r²SCAN+rVV10 predicts that molybdenum cluster (n = 4) on a monolayer MoSe₂ support (unreacted with the surface) (remark: this method missed its lab check; rests on an intact structure that is metastable against reacting with the surface) has an energy of the heaped or upright form less the flat-lying form of -0.48 eV. HISS predicts that P on Si's site next to interstitial H in β-Si3N4 (space group P63/m) (net spin 0 μB at charge +2 and 1 μB at charge +1, in a metastable form at charge +2) (remark: it has rearranged away from the named sites; one charge is never the lowest (negative U); the pair isn't bound at some charges; this method missed its lab check) has a trap level E_t − E_v (+1/+2) of 3.73 eV and a trap depth E_c − E_t (+1/+2) of 2.89 eV. scalar-relativistic r²SCAN gives the C + Te system (two neutral atoms in free space) (lowest electronic state found) a highest occupied molecular orbital (HOMO) energy at r = 1 Å of -2.91 eV, a highest occupied molecular orbital (HOMO) energy at r = 1.1 Å of -3.75 eV, a highest occupied molecular orbital (HOMO) energy at r = 1.2 Å of -4.42 eV, a highest occupied molecular orbital (HOMO) energy at r = 1.3 Å of -4.95 eV, a highest occupied molecular orbital (HOMO) energy at r = 1.4 Å of -5.39 eV and a highest occupied molecular orbital (HOMO) energy at r = 1.5 Å of -5.77 eV. r²SCAN+rVV10 predicts that the reaction [C2H3O2]* + Mo(PhEt)2 → [C2H3O2]Mo(PhEt)* + PhEt (Mo(PhEt)2 = bis(ethylbenzene)molybdenum) at a full inhibitor layer of acetic acid (bound by AcOH → C2H3O2* + ½ H2; 5.6 per nm²), less one molecule per cell, on clean TiN(100) (1.78 nm² cell) (remark: not checked against measurements) has a reaction energy from the separated reactants to the adsorbed products of -1.20 eV and a reaction energy from the separated reactants to the separated products of -0.79 eV.